Calculated properties

When TmCuSn (P6₃/mmc, No. 194) is calculated with r²SCAN, the interband contribution to ε2 at 3 eV is 10 and the interband contribution to ε2 at 5 eV is 9.6.
We ran r²SCAN on La3Cu2In3 (P-62m) and found that its interband contribution to ε2 at 3 eV is 9.1 and its interband contribution to ε2 at 5 eV is 5.2.
When Sr3PdGa3Ge2 (P-62m) is calculated with r²SCAN, the interband contribution to ε2 at 3 eV is 12 and the interband contribution to ε2 at 5 eV is 5.8.
We ran r²SCAN on V2SiC (P63/mmc) and found that its interband contribution to ε2 at 3 eV is 13 and its interband contribution to ε2 at 5 eV is 15.
When Mn₂Fe₄GeSi (P4̄m2, No. 115) is calculated with r²SCAN, the interband contribution to ε2 at 3 eV is 14 and the interband contribution to ε2 at 5 eV is 8.0.
When Pd4AgS (C2/c) is calculated with r²SCAN, the interband contribution to ε2 at 0.5 eV is 51, the interband contribution to ε2 at 0.75 eV is 38, the interband contribution to ε2 at 1 eV is 31, the interband contribution to ε2 at 1.25 eV is 24, the interband contribution to ε2 at 1.5 eV is 21 and the interband contribution to ε2 at 2 eV is 19.
We ran r²SCAN on Sc₃Cu₄Sn₂ (P6̄2m, No. 189) and found that its interband contribution to ε2 at 3 eV is 11 and its interband contribution to ε2 at 5 eV is 9.8.
We ran r²SCAN+rVV10 on Sn₆P₂Se₃S (C2/m, No. 12) and found that its interband contribution to ε2 at 0.5 eV is 44, its interband contribution to ε2 at 0.75 eV is 10, its interband contribution to ε2 at 1 eV is 5.9, its interband contribution to ε2 at 1.25 eV is 8.1, its interband contribution to ε2 at 1.5 eV is 17 and its interband contribution to ε2 at 2 eV is 43.
We ran r²SCAN on Sc₂SnP (Cmcm, No. 63) and found that its interband contribution to ε2 at 0.5 eV is 26, its interband contribution to ε2 at 0.75 eV is 16, its interband contribution to ε2 at 1 eV is 11, its interband contribution to ε2 at 1.25 eV is 13, its interband contribution to ε2 at 1.5 eV is 12 and its interband contribution to ε2 at 2 eV is 15.
When Nb3Ni2Si (Fd-3m) is calculated with r²SCAN, the interband contribution to ε2 at 3 eV is 19 and the interband contribution to ε2 at 5 eV is 11.
We ran r²SCAN on Hf₂ZrC₂ (R3̄m, No. 166) and found that its interband contribution to ε2 at 0.5 eV is 21, its interband contribution to ε2 at 0.75 eV is 35, its interband contribution to ε2 at 1 eV is 25, its interband contribution to ε2 at 1.25 eV is 15, its interband contribution to ε2 at 1.5 eV is 11 and its interband contribution to ε2 at 2 eV is 15.
When AgMnS₂ (P6₃/mmc, No. 194) is calculated with r²SCAN, the interband contribution to ε2 at 3 eV is 5.8 and the interband contribution to ε2 at 5 eV is 6.2.
When MgPtAu (Cmcm, No. 63) is calculated with r²SCAN, the interband contribution to ε2 at 3 eV is 11 and the interband contribution to ε2 at 5 eV is 5.6.
When SrRhPdSnSb (P4/nmm, No. 129) is calculated with r²SCAN, the interband contribution to ε2 at 0.5 eV is 44, the interband contribution to ε2 at 0.75 eV is 30, the interband contribution to ε2 at 1 eV is 21, the interband contribution to ε2 at 1.25 eV is 16, the interband contribution to ε2 at 1.5 eV is 14 and the interband contribution to ε2 at 2 eV is 8.5.
When LaNi₅P₃ (Cmcm, No. 63) is calculated with r²SCAN, the interband contribution to ε2 at 0.5 eV is 65, the interband contribution to ε2 at 0.75 eV is 41, the interband contribution to ε2 at 1 eV is 33, the interband contribution to ε2 at 1.25 eV is 25, the interband contribution to ε2 at 1.5 eV is 20 and the interband contribution to ε2 at 2 eV is 17.
When WCrIr2 (I4/mmm) is calculated with r²SCAN, the interband contribution to ε2 at 0.5 eV is 76, the interband contribution to ε2 at 0.75 eV is 37, the interband contribution to ε2 at 1 eV is 31, the interband contribution to ε2 at 1.25 eV is 37, the interband contribution to ε2 at 1.5 eV is 36 and the interband contribution to ε2 at 2 eV is 31.
We ran r²SCAN on Ti₈NiRh₃ (P4/mmm, No. 123) and found that its interband contribution to ε2 at 0.5 eV is 57, its interband contribution to ε2 at 0.75 eV is 59, its interband contribution to ε2 at 1 eV is 42, its interband contribution to ε2 at 1.25 eV is 36, its interband contribution to ε2 at 1.5 eV is 31 and its interband contribution to ε2 at 2 eV is 34.
We ran r²SCAN on Ba₂Au₃Ga₄Bi (P4̄m2, No. 115) and found that its interband contribution to ε2 at 0.5 eV is 66, its interband contribution to ε2 at 0.75 eV is 65, its interband contribution to ε2 at 1 eV is 44, its interband contribution to ε2 at 1.25 eV is 31, its interband contribution to ε2 at 1.5 eV is 27 and its interband contribution to ε2 at 2 eV is 20.
We ran r²SCAN on Ta6Rh5Pt (Immm) and found that its interband contribution to ε2 at 3 eV is 18 and its interband contribution to ε2 at 5 eV is 13.
We ran r²SCAN on HfZr₂Ni₄P₄ (Pm, No. 6) and found that its interband contribution to ε2 at 3 eV is 13 and its interband contribution to ε2 at 5 eV is 10.
When Y₃Cu₂Sn₄ (C2/m, No. 12) is calculated with r²SCAN, the interband contribution to ε2 at 3 eV is 14 and the interband contribution to ε2 at 5 eV is 8.0.
When La₃SbP₂ (Immm, No. 71) is calculated with r²SCAN+rVV10, the interband contribution to ε2 at 3 eV is 9.5 and the interband contribution to ε2 at 5 eV is 7.2.
We ran r²SCAN on YSc4Se5 (Immm) and found that its interband contribution to ε2 at 3 eV is 1.1 and its interband contribution to ε2 at 5 eV is 7.6.
We ran r²SCAN on La₃Ni₂Pt₂Ge₄ (Immm, No. 71) and found that its interband contribution to ε2 at 0.5 eV is 53, its interband contribution to ε2 at 0.75 eV is 39, its interband contribution to ε2 at 1 eV is 29, its interband contribution to ε2 at 1.25 eV is 22, its interband contribution to ε2 at 1.5 eV is 14 and its interband contribution to ε2 at 2 eV is 11.